{"compound": "CuTi₃V₂P₆O₂₄", "space_group": "No. 1", "method": "r2SCAN+U", "distance to the next valence band of its spin [eV]": 0.03, "distance to the valence top of the other spin [eV]": 1.12}
{"compound": "CoCs₂Cl₄", "space_group": "No. 62", "method": "r2SCAN+U+rVV10", "distance to the next valence band of its spin [eV]": 0.00}